Simulation summary

Crystal	Theory	Remark	Result
single Mo adatom on one pseudomorphic layer of W grown on Ru(0001)	GGA-PBEsol	not checked against measurements; the added element's arrangement is assumed	adatom migration barrier for hopping in the most favorable direction 0.289 eV
single Ag adatom on a pseudomorphic Ag monolayer on Mo(110)	RPBE	not checked against measurements; the clean slab's structure differs between functionals; the added element's arrangement is assumed	adatom migration barrier for hopping in the most favorable direction 0.151 eV
single Pt adatom on a (1×1) Ru bilayer on Pt(111)	GGA-PBEsol	not checked against measurements; the added element's arrangement is assumed	adatom migration barrier for hopping in the most favorable direction 0.470 eV
one Cu adatom on Cu(100) with substitutional Ag at x = 0.25 in the first atomic layer	r2SCAN+rVV10	not checked against measurements; the added element's arrangement is assumed	adatom migration barrier for hopping in the most favorable direction 0.646 eV; exchange diffusion barrier with a surface atom 0.543 eV
Ce adatom on Ag(111)	RPBE	the same calculation in r2SCAN+rVV10 missed its lab check on barriers	adatom migration barrier for hopping in the most favorable direction 0.010 eV
single Ru adatom on a pseudomorphic Ru monolayer on Ta(110)	GGA-PBEsol	not checked against measurements; the adatom is partly embedded, or the surface buckles under it; the clean slab's structure differs between functionals; the added element's arrangement is assumed	adatom migration barrier for hopping in the most favorable direction 0.486 eV
single Co adatom on Si(100)-(2×1):Cl (1 Cl per Si dimer atom)	GGA-PBEsol	the same calculation in r2SCAN+rVV10 missed its lab check on barriers; it lies within the top layers, so is no ordinary adatom; functionals disagree on its spin	adatom migration barrier for hopping in the most favorable direction 1.763 eV
Ru monomer on Co(0001) with a quarter of the first-layer atoms replaced by Mo	r2SCAN+rVV10	not checked against measurements; functionals disagree on its spin; the added element's arrangement is assumed	adatom migration barrier for hopping in the most favorable direction 0.261 eV
a single Cu adatom on one layer of pseudomorphic Ta on W(110)	RPBE	not checked against measurements; the added element's arrangement is assumed	adatom migration barrier for hopping in the most favorable direction 0.246 eV
Co/θ-TaN(0001) (single adatom, clean Ta-terminated surface)	r2SCAN+rVV10	this method missed its lab check on barriers; the program warned about an electronic state; functionals disagree on its spin; the slab's magnetism may be an artefact	adatom migration barrier for hopping in the most favorable direction 0.197 eV
one Rh adatom on Rh(111) with substitutional In at x = 0.25 in the first atomic layer	r2SCAN+rVV10	not checked against measurements; the slab's magnetism may be an artefact; the added element's arrangement is assumed	adatom migration barrier for hopping in the most favorable direction 0.643 eV
single Nb adatom on the Nb(110) surface	GGA-PBEsol	the same calculation in r2SCAN+rVV10 missed its lab check on barriers; functionals disagree on its spin	adatom migration barrier for hopping in the most favorable direction 0.296 eV
isolated Ru adatom on strained Ir(111) (in-plane εxx = εyy = −3%)	GGA-PBEsol	not checked against measurements	adatom migration barrier for hopping in the most favorable direction 0.212 eV
a single Co adatom on Ti(0001)	GGA-PBEsol	the same calculation in r2SCAN+rVV10 missed its lab check on barriers; the program warned about an electronic state; functionals disagree on its spin	adatom migration barrier for hopping in the most favorable direction 0.277 eV